Computed values

breaking of the Ge-Si bond in a cluster model of SiGe, Ge(OH)3-SiH3, on reaction with OH⁻ in the aqueous phase, 3 additional explicit water molecules, 1 M etchant, associative mechanism / ωB97M-V/C-PCM//B3LYP-D4 (remark: this method missed its lab check; the change with temperature is unreliable; ωB97M-V's barriers for Ge and SiGe are far above those from measured etch rates) / log10 of the Eyring rate per bond in s⁻¹ (80 °C, 1 mol/L of etchant) 0.7
the gas-phase reaction Ta(NMe2)3 → Ta(NMe2)2 + NMe2 / CCSD(T)//PBE0-D3(BJ) (remark: not checked against measurements) / bond dissociation enthalpy at 298 K 367.8 kJ/mol
slab of Si(110) whose top-layer atoms are each capped with one H, etch step (*Si)(*SiH)2Si(OH) + H2O(g) + H2O(g) → (*SiH)2Si(OH)2 + *SiH + H2O(g) (H2O breaking the Si-Si back bond, with a second H2O as the proton's relay), simulation cell of 1.25 nm² / r²SCAN+rVV10 / change in the cell's outward dipole (after the step, with any gaseous product gone, from the surface before the step) 0.09 e Å
hydroxylated α-Al2O3(0001) termination with 15.3 μ-OH/nm², Sn atom (bonded to 4 O, and to O of the surface) of intact adsorbed Sn(OMe)4, surface coverage 0.73 nm⁻² / r²SCAN ΔSCF on r²SCAN+rVV10 geometries (remark: not checked against measurements) / core-level Sn 3d5/2 binding-energy shift (relative to Sn bonded to 4 O in gaseous Sn(OMe)4) -1.42 eV / initial-state part of the Sn 3d5/2 shift (relative to Sn bonded to 4 O in gaseous Sn(OMe)4) -0.48 eV / final-state (screening) part of the Sn 3d5/2 shift (relative to Sn bonded to 4 O in gaseous Sn(OMe)4) -0.94 eV
antipolar Pbca phase of ZrO2 with 6.25% of the cations replaced by Ga, another 6.25% by Sc and 3.12% of the O atoms removed for charge compensation, zero stress, one Zr28Ga2Sc2O62 special quasirandom structure (SQS) / DFT (LDA) (remark: not checked against measurements) / shortest edge of the pseudocubic cell 4.995 Å / middle edge of the pseudocubic cell 5.024 Å / longest edge of the pseudocubic cell 5.157 Å
bond scission of adsorbed SiI2N(CH3)2 that gives N(CH3)2* and SiI2* on Si-terminated WSi2(112) with the tetragonal crystal structure / rev-vdW-DF2 / N-Si distance in the transition state (breaking bond) 2.59 Å / magnitude of the transition state's imaginary frequency (rigid slab) 44 cm-1 / net Bader charge on the adsorbate in the transition state -0.66 e / zero-point correction to the forward barrier -0.04 eV
bare W(110) slab, tris(dimethylamino)silane adsorbed on a full inhibitor layer of (dimethylamino)trimethylsilane (bound by SiMe3(NMe2) → SiC5H14N* + ½ H2; 2.0 per nm²), A = 1.48 nm² per cell / transition-state theory on rev-vdW-DF2//r²SCAN+rVV10 (remark: not checked against measurements; with estimated vibrations) / log10 of the rate constant of molecular desorption in s⁻¹ (150 °C) 12.8
polar orthorhombic (Pca21) HfO2 with Lu on 3.12% of the cation sites and Ta on 3.12% of the cation sites, stress-free, one quasi-random Hf30LuTaO64 cell, uniform polarization reversal with the polar and spacer layers swapping roles / r²SCAN+rVV10 / mean travel of the anions relative to the cations 0.571 Å / effective charge of an anion over its travel -1.95 e
N at the (11-24)[1-100] symmetric tilt grain boundary in hcp Ru, one solute atom per 0.65 nm² / DFT-PBEsol (remark: only its sign in r2SCAN was checked against measurements) / Rice-Wang change in the work of separation per solute atom (negative if embrittling) (solute left where the cleavage finds it) -0.98 eV
low-density a-InGaZnO4 model with ρ = 5.53 g·cm⁻³, O atom (bonded to 3 In and 1 Zn at 1.99 to 2.43 Å), non-defective cell, melt-quench realization 6 / r²SCAN with semicore states (remark: such values missed their lab check; a learned potential made the glass) / quadrupole coupling C_Q of ¹⁷O 2.03 MHz
second intermediate in the aqueous cleavage of the Si-O bond of SiF3-OSi(CH3)3 (a cluster model of a silylated oxide or low-k film) by OH⁻, 3 further explicit waters, etchant at 1 mol/L, associative path; at this point: adduct / B3LYP-D4/C-PCM / Si-O distance (bond to the leaving group) 1.699 Å
the gas-phase reaction BeCl2 → BeCl + Cl / CCSD(T)//PBE0-D3(BJ) (remark: not checked against measurements) / bond dissociation enthalpy at 298 K 536.6 kJ/mol
alpha-quartz silica in No. 154, Au interstitial, charge +2, spin 1/2, about C2 symmetry, nucleus: Si with 4 O at 1.57 to 1.70 Å, 2.88 Å from the atom with the most spin, mean of 2 alike / DFT-HSE06 / net spin on the atom (in its Voronoi cell) -0.002 electrons / net s spin on the atom (in its PAW sphere) -0.001 electrons / net p spin on the atom (in its PAW sphere) -0.001 electrons / net d spin on the atom (in its PAW sphere) -0.001 electrons
F on O's site in amorphous In-Zn oxide (In:Zn = 5:1), at an O site originally bonded to Zn at 1.93 Å, In at 2.10 Å, In at 2.14 Å / DFT-r2SCAN (remark: a learned potential made the glass; not checked against measurements; one site in one model) / reaction energy of filling the O vacancy (negative if favourable) (from ½F2, charge 0 when empty and +1 when filled, Fermi level at the conduction band minimum) -5.79 eV / reaction energy of filling the O vacancy (negative if favourable) (from ½F2, charge +2 when empty and +1 when filled, Fermi level at the conduction band minimum) -4.04 eV
gas-phase dissociative ionization e⁻ + TiCp(NH2)2 → TiCp(NH2) + NH2⁺ + 2 e⁻ / r²SCAN-D4//ωB97X-D3(BJ) (remark: not checked against measurements) / thermochemical threshold energy at 0 K 14.90 eV
Hf in place of one Nb atom 0.7 Å below the Si-terminated NbSi2(10-12) surface / rev-vdW-DF2 (remark: this method missed its lab check on pure metals) / substitution energy (Hf taken from solid Hf, Nb returned to solid Nb) 0.04 eV / segregation energy (from the like site 4.1 Å deep, negative if this site is favored) -0.19 eV